Calculated properties

HSE06 on r2SCAN geometries run on amorphous InGaZnO4, O atom (bonded to 1 In, 1 Ga and 1 Zn at 1.85 to 2.11 Å), defect-free, quenched sample 7 (remark: such values missed their lab check; a learned potential made the glass) finished: ¹⁷O NMR quadrupolar coupling parameter C_Q = 6.12 MHz